DFT (PBEsol) predicts that the 4-formula-unit SrTiO3 perovskite supercell with 1 La substituted for Sr and 1 Al for Ti (most stable configuration considered, (001) epilayer with +3% biaxial strain, P1 symmetry, pseudocubic axes ordered so that a ≤ b, one domain, fixed cell, 0 K) (remark: the same calculation in r2SCAN+rVV10 missed its lab check; for one orientation of the dopants; the cell is polar, so this may be a frozen ferroelectric's response; r2SCAN+rVV10 missed a lab check of how strain shifts anatase's soft mode; omits the quantum motion that keeps real SrTiO3 non-polar) has a polarization induced by 1 MV/cm (normal to the film, in the softer sense) of 4.31 μC/cm² and an energy density stored at 1 MV/cm (normal to the film, in the softer sense) of 2.18 J/cm³.
DFT-LDA predicts that perovskite SrTiO3 with 1 Hf for Ti in 4 formula units ((001) film at 0% biaxial strain, space group P1, pseudocubic axes a ≤ b, single domain at 0 K and fixed strain) (remark: the same calculation in r2SCAN+rVV10 missed its lab check; for one orientation of the dopants; seems to include a switch that may be irreversible; the cell is polar, so this may be a frozen ferroelectric's response; its symmetry isn't settled; r2SCAN+rVV10 missed a lab check of how strain shifts anatase's soft mode; omits the quantum motion that keeps real SrTiO3 non-polar) has a polarization induced by 1 MV/cm (normal to the film, in the softer sense) of 28.71 μC/cm² and an energy density stored at 1 MV/cm (normal to the film, in the softer sense) of 3.40 J/cm³.
DFT (PBEsol) gives a rutile cell of 8 TiO2 formula units with 2 Ti replaced with Al and 1 O atom removed (+2% biaxially strained (101) film, most stable arrangement identified, space group P1, axes as in ideal rutile, single-domain state at constant strain and 0 K) (remark: the same calculation in r2SCAN+rVV10 missed its lab check; the cell is polar, so this may be a frozen ferroelectric's response; r2SCAN+rVV10 missed a lab check of how strain shifts anatase's soft mode; undoped rutile TiO2 comes out much too soft) a polarization induced by 1 MV/cm (normal to the film, in the softer sense) of 6.54 μC/cm² and an energy density stored at 1 MV/cm (normal to the film, in the softer sense) of 3.27 J/cm³.
r²SCAN+rVV10 with PBEsol's Born charges and ε∞ gives a rutile cell of 16 TiO2 formula units with 2 Ti replaced with Al and 1 O atom removed (+2% biaxially strained (101) film, most stable arrangement identified, space group P1, axes as in ideal rutile, single-domain state at constant strain and 0 K) (remark: this method missed its lab check; the rutile cell can't hold a distortion that may lower it; for one orientation of the dopants; seems to include a switch that may be irreversible; the cell is polar, so this may be a frozen ferroelectric's response; r2SCAN+rVV10 missed a lab check of how strain shifts anatase's soft mode; undoped rutile TiO2 comes out much too soft) a polarization induced by 1 MV/cm (normal to the film, in the softer sense) of 27.10 μC/cm² and an energy density stored at 1 MV/cm (normal to the film, in the softer sense) of 5.89 J/cm³.